DFT results

We ran SevenNet-l3i5 (machine-learned potential) on Ca3CuN2O [P4/mmm] (uniaxial strain ε = +2% along [001]) and found that its energy relative to the unstrained structure is 2.492 meV/atom and its uniaxial stress (+ tensile, − compressive) is 2.496 GPa.